Computed values

As measured, Co2MnSi (Fm-3m) has an ordered moment of 0.75 μB (Heusler, for Co) and an ordered moment of 3.57 μB (Heusler, for Mn).
Q: What does DFT (LDA) give for Heusler Co2MnSi (Fm-3m)?
A: The spin moment of Co is 1.07 μB and the spin moment of Mn is 2.77 μB.